Simulation summary

* P63/mmc Ta4AlC3(0001) on P6322 BaAl2O4(0001): r2SCAN+rVV10 shortest distance across 2.41 Å, interface dipole 2.22 eV
* LaMg3(100) (Fm-3m)/BN(0001) (P6_3/mmc) interface, fit 2: r2SCAN+rVV10 shortest distance across 3.39 Å, interface dipole 1.00 eV
* Cmcm YGe(010) on Pmn21 Cu2MgSiSe4(010): r2SCAN+rVV10 shortest distance across 2.39 Å, interface dipole -1.95 eV
* TiAl(101) (P4/mmm)/Ag5SbS4(110) (Cmc2_1) interface: r2SCAN+rVV10 shortest distance across 2.31 Å, interface dipole -0.755 eV
* RuO2(101) (P4_2/mnm)/Ag4SiO4(110) (P4_2/n) interface: r2SCAN+rVV10 shortest distance across 2.27 Å, interface dipole 0.936 eV
* VNi3(101) (I4/mmm)/CdSe(110) (F-43m) interface: r2SCAN+rVV10 shortest distance across 2.46 Å, interface dipole 0.347 eV
* Nb3Au(111) (Pm-3n)/AgCu2PS4(010) (Pmn2_1) interface: r2SCAN+rVV10 shortest distance across 2.39 Å, interface dipole -1.25 eV
* YGe(001) (Cmcm)/InPO4(011) (Cmcm) interface: r2SCAN+rVV10 shortest distance across 2.16 Å, interface dipole -2.20 eV